| formula | system | method | remark | binding energy of occupied level 7 (counted from the highest, with levels of like energy grouped) [eV] | binding energy of occupied level 8 (counted from the highest, with levels of like energy grouped) [eV] | binding energy of occupied level 9 (counted from the highest, with levels of like energy grouped) [eV] | binding energy of occupied level 10 (counted from the highest, with levels of like energy grouped) [eV] | binding energy of occupied level 11 (counted from the highest, with levels of like energy grouped) [eV] | binding energy of occupied level 12 (counted from the highest, with levels of like energy grouped) [eV] |
|---|---|---|---|---|---|---|---|---|---|
| gaseous TeO2F | name: fluorodioxotellurium | G0W0@ωB97X-D3(BJ)//ωB97X-D3(BJ) | not checked against measurements | 14.7 | 15.6 | 15.9 | 16.1 | 16.3 | 16.7 |
| gaseous V(NtBu)I3 | name: (tert-butylimido)triiodovanadium | G0W0@ωB97X-D3(BJ)//ωB97X-D3(BJ) | not checked against measurements | 11.5 | 13.0 | 13.4 | 13.7 | 14.5 | 15.9 |
| gaseous Ti(iPr)(OMe)3 | name: isopropyltrimethoxotitanium | G0W0@ωB97X-D3(BJ)//ωB97X-D3(BJ) | not checked against measurements | 13.7 | 14.4 | 14.9 | 15.1 | 15.2 | 15.4 |